an NbOI2-type monolayer of NbOCl2, at +2% strain along the metal-oxygen chain axis with the other axis held, uniform polarization reversal at fixed lattice | r2SCAN+rVV10 (remark: not checked against measurements) | switching barrier: 82.75 meV per 8-atom cell
single-layer NbOBr₂ with the NbOI₂-type structure, at +2% biaxial strain, uniform polarization reversal at fixed lattice | HSE06 on r2SCAN+rVV10 geometries (remark: not checked against measurements; not at this method's own saddle) | switching barrier: 114.95 meV per 8-atom cell